Tl₂CeSe₂Cl₂ [I4/mmm] by r2SCAN => r2SCAN E_g w/o SOC 0.65 eV
In₆PoO₁₂ [R3̄] by r2SCAN => r2SCAN E_g w/o SOC 1.11 eV
GeSi [Pmma] by r2SCAN => r2SCAN E_g w/o SOC 0.57 eV [expt.: Si0.5Ge0.5 (alloy, amorphous): optical gap = 1.45 eV (film, hydrogenated a-Si,Ge:H, about 50 at.% Ge, glow discharge, Tauc plot)]
RbK₅H₆ [C2/m] by r2SCAN => r2SCAN E_g w/o SOC 3.75 eV
NaSbF4 [P21/c] by r2SCAN => r2SCAN E_g w/o SOC 4.76 eV
Rb₂B₂Se₇ [C2/c] by r2SCAN => r2SCAN E_g w/o SOC 2.13 eV
Na₃Li₃HgCl₈ [R3̄m] by r2SCAN => r2SCAN E_g w/o SOC 3.06 eV
C₁₂H₁₂BrP [C2/m] by r2SCAN => r2SCAN E_g w/o SOC 3.18 eV
C₂₁H₁₄NOP [P2₁] by r2SCAN => r2SCAN E_g w/o SOC 2.43 eV
FrLiCdO₂ [C2/m] by r2SCAN => r2SCAN E_g w/o SOC 1.69 eV
Na2SO4 [Pnma] by r2SCAN => r2SCAN E_g w/o SOC 6.05 eV
PbTi(BO₃)₂ [R3̄] by r2SCAN => r2SCAN E_g w/o SOC 2.82 eV
C14H15N5S2 [P-1] by r2SCAN => r2SCAN E_g w/o SOC 2.13 eV
LiCu5Br6 [P3m1] by r2SCAN => r2SCAN E_g w/o SOC 1.52 eV
NaMgRhH₆ [F4̄3m] by r2SCAN => r2SCAN E_g w/o SOC 3.33 eV
La₂AgInSe₅ [Cmc2₁] by r2SCAN => r2SCAN E_g w/o SOC 1.26 eV
Rb₂ZrCl₄F₂ [C2/m] by r2SCAN => r2SCAN E_g w/o SOC 4.16 eV
RbLiSrCl₄ [P2₁/m] by r2SCAN => r2SCAN E_g w/o SOC 5.80 eV
NaGa2PaBr8 [P2/m] by r2SCAN => r2SCAN E_g w/o SOC 0.64 eV
CaMg₃O₄ [Cmmm] by r2SCAN => r2SCAN E_g w/o SOC 4.97 eV
Cs2KPaF8 [I-4m2] by r2SCAN => r2SCAN E_g w/o SOC 5.06 eV
Cs4Rb3NaBr8 [R-3m] by r2SCAN => r2SCAN E_g w/o SOC 4.82 eV
C₁₁H₁₅Cl₂NO₆ [P1̄] by r2SCAN => r2SCAN E_g w/o SOC 1.60 eV
Ba₃Bi₂O₆ [P1̄] by r2SCAN => r2SCAN E_g w/o SOC 3.39 eV
BeP₂O₆ (beryllium polyphosphate) [P2₁/c] by r2SCAN => r2SCAN E_g w/o SOC 6.98 eV
Rb₃OI [P6₃/mmc] by r2SCAN => r2SCAN E_g w/o SOC 1.16 eV
LiClO₄ (lithium perchlorate) [Pnma] by r2SCAN => r2SCAN E_g w/o SOC 7.00 eV
Ba₂BiScTi₂O₉ [Cmmm] by r2SCAN => r2SCAN E_g w/o SOC 2.62 eV
ZrTe2Br2 [C2/m] by r2SCAN => r2SCAN E_g w/o SOC 0.35 eV
Sr2GaGeP [P21/m] by r2SCAN => r2SCAN E_g w/o SOC 0.14 eV
C5H5NO2 [P212121] by r2SCAN => r2SCAN E_g w/o SOC 3.91 eV
Ru₂Sb₃As [Pm] by r2SCAN => r2SCAN E_g w/o SOC 0.10 eV